Computed values

Compound; Space group; System; Functional; r_min(Mg–P), charge state q = +2 [Å]
Al1 In1 P2; P-4m2; point defect Mg_i; HSE; 2.44